First-principles data

1. tetragonal Sn₄Ga₅In in P4/mmm: r2SCAN mean net atomic charge of In from Bader analysis 0.15 e, mean net atomic charge of Ga from Bader analysis -0.04 e, mean net atomic charge of Sn from Bader analysis 0.02 e
2. monoclinic SnZnSr₂N in P2₁/m: r²SCAN+rVV10 mean net atomic charge of Sr from Bader analysis 1.41 e, mean net atomic charge of Zn from Bader analysis 0.06 e, mean net atomic charge of Sn from Bader analysis -1.09 e, mean net atomic charge of N from Bader analysis -1.78 e
3. CaLaCu4Si2 in P-6m2: r2SCAN mean net atomic charge of Ca from Bader analysis 1.39 e, mean net atomic charge of La from Bader analysis 1.44 e, mean net atomic charge of Cu from Bader analysis -0.49 e, mean net atomic charge of Si from Bader analysis -0.44 e
4. tetragonal Au₂Tb₅Sb in I4/mcm: r2SCAN mean net atomic charge of Tb from Bader analysis 1.31 e, mean net atomic charge of Au from Bader analysis -2.22 e, mean net atomic charge of Sb from Bader analysis -2.02 e
5. tetragonal Ir₄SmB₄ in P4₂/n: r2SCAN mean net atomic charge of Sm from Bader analysis 1.77 e, mean net atomic charge of Ir from Bader analysis -0.60 e, mean net atomic charge of B from Bader analysis 0.16 e
6. monoclinic C₄H₄Li₂O₆ (lithium tartrate) in C2: r²SCAN+rVV10 mean net atomic charge of Li from Bader analysis 0.90 e, mean net atomic charge of H from Bader analysis 0.36 e, mean net atomic charge of C from Bader analysis 1.14 e, mean net atomic charge of O from Bader analysis -1.30 e
7. La2Pt3Al4Sn in P-4m2: r2SCAN mean net atomic charge of La from Bader analysis 1.57 e, mean net atomic charge of Pt from Bader analysis -2.91 e, mean net atomic charge of Al from Bader analysis 1.64 e, mean net atomic charge of Sn from Bader analysis -0.97 e
8. tetragonal Rh₃RuCa₂Si₄ in P4̄m2: r2SCAN mean net atomic charge of Ca from Bader analysis 1.42 e, mean net atomic charge of Ru from Bader analysis -1.03 e, mean net atomic charge of Rh from Bader analysis -1.06 e, mean net atomic charge of Si from Bader analysis 0.34 e
9. monoclinic Zn₆Au₃Cu in P2₁/m: r2SCAN mean net atomic charge of Cu from Bader analysis -0.05 e, mean net atomic charge of Au from Bader analysis -0.73 e, mean net atomic charge of Zn from Bader analysis 0.37 e
10. orthorhombic Au₂CuPd₃ in Cmmm: r2SCAN mean net atomic charge of Pd from Bader analysis -0.03 e, mean net atomic charge of Cu from Bader analysis 0.32 e, mean net atomic charge of Au from Bader analysis -0.11 e
11. tetragonal HfKRb₂OF₅ in I4mm: r2SCAN mean net atomic charge of Rb from Bader analysis 0.91 e, mean net atomic charge of K from Bader analysis 0.88 e, mean net atomic charge of Hf from Bader analysis 2.75 e, mean net atomic charge of O from Bader analysis -1.33 e, mean net atomic charge of F from Bader analysis -0.82 e
12. tetragonal Sn₃Ag₄MgLa₂ in P4̄m2: r2SCAN mean net atomic charge of La from Bader analysis 1.54 e, mean net atomic charge of Mg from Bader analysis 1.46 e, mean net atomic charge of Ag from Bader analysis -0.81 e, mean net atomic charge of Sn from Bader analysis -0.43 e
13. Ba4LuSbO8 in Cmmm: r2SCAN mean net atomic charge of Ba from Bader analysis 1.54 e, mean net atomic charge of Lu from Bader analysis 2.16 e, mean net atomic charge of Sb from Bader analysis 3.01 e, mean net atomic charge of O from Bader analysis -1.42 e
14. monoclinic MnWO₄ (manganese(II) tungstate) in C2/c: r²SCAN+U mean net atomic charge of Mn from Bader analysis 1.62 e, mean net atomic charge of W from Bader analysis 3.14 e, mean net atomic charge of O from Bader analysis -1.19 e
15. Sr5CaAg6 in Immm: r2SCAN mean net atomic charge of Sr from Bader analysis 1.28 e, mean net atomic charge of Ca from Bader analysis 1.34 e, mean net atomic charge of Ag from Bader analysis -1.29 e
16. triclinic C₁₀H₁₀Br₂Cl₄CoN₂ in P1̄: r²SCAN+rVV10 mean net atomic charge of N from Bader analysis -1.35 e, mean net atomic charge of H from Bader analysis 0.22 e, mean net atomic charge of Co from Bader analysis 1.16 e, mean net atomic charge of C from Bader analysis 0.21 e, mean net atomic charge of Br from Bader analysis 0.00 e, mean net atomic charge of Cl from Bader analysis -0.69 e
17. cubic Hf₄CuS₈ in F4̄3m: r2SCAN mean net atomic charge of Cu from Bader analysis 0.61 e, mean net atomic charge of Hf from Bader analysis 2.18 e, mean net atomic charge of S from Bader analysis -1.17 e
18. orthorhombic Sn₂Pt₅Ca in Immm: r2SCAN mean net atomic charge of Ca from Bader analysis 1.46 e, mean net atomic charge of Pt from Bader analysis -0.63 e, mean net atomic charge of Sn from Bader analysis 0.85 e
19. monoclinic InZn₂Sc₈ in C2/m: r2SCAN mean net atomic charge of Zn from Bader analysis -2.35 e, mean net atomic charge of In from Bader analysis -2.31 e
20. monoclinic Ti₂K₃Br₉ in P2₁: r²SCAN+U+rVV10 mean net atomic charge of K from Bader analysis 0.87 e, mean net atomic charge of Ti from Bader analysis 1.78 e, mean net atomic charge of Br from Bader analysis -0.69 e
21. tetragonal Sn₂Ni₂Ba in P4/nmm: r2SCAN mean net atomic charge of Ba from Bader analysis 1.23 e, mean net atomic charge of Ni from Bader analysis -0.48 e, mean net atomic charge of Sn from Bader analysis -0.13 e
22. tetragonal CdAg₆Te₄ in I4̄2m: r²SCAN+rVV10 mean net atomic charge of Ag from Bader analysis 0.17 e, mean net atomic charge of Cd from Bader analysis 0.61 e, mean net atomic charge of Te from Bader analysis -0.41 e
23. Tl2PtRh2Se6 in C2/m: r²SCAN+rVV10 mean net atomic charge of Tl from Bader analysis 0.59 e, mean net atomic charge of Pt from Bader analysis 0.18 e, mean net atomic charge of Rh from Bader analysis 0.35 e, mean net atomic charge of Se from Bader analysis -0.34 e
24. tetragonal Er₄Na₅Si₄O₁₆F in I4̄: r2SCAN mean net atomic charge of Na from Bader analysis 0.89 e, mean net atomic charge of Er from Bader analysis 2.26 e, mean net atomic charge of Si from Bader analysis 3.30 e, mean net atomic charge of O from Bader analysis -1.61 e, mean net atomic charge of F from Bader analysis -0.85 e